First-principles data

According to HISS, O vacancy in amorphous In–Ga–Sn–O with a cation ratio In:Ga:Sn of 1:1:1 (Fermi level at the conduction band minimum (CBM), statistics over 12 possible electron trap sites) (remark: a learned potential made the glass; not checked against measurements) has a share of sites most stable in charge state +2 of 67 % and a share of sites most stable in charge state 0 of 33 %.